{"compound": "lattice diffusion of Hf in Ir", "method": "RPBE", "remark": "the same calculation in r2SCAN missed its lab check", "energy of the substitutional Hf above the most stable state of Hf there [eV]": 0.00, "energy of the pair of substitutional Hf and a vacancy on Ir sites above the most stable state of Hf there [eV]": 1.42}